DFT results

PET-OMAD-S (machine-learned potential) gives BaSrCa2Sn2 [Pmn21, orthorhombic] (strained +1.8% in shear between [001] and [100]) a strain energy per atom of 0.800 meV/atom and a shear stress of 0.418 GPa.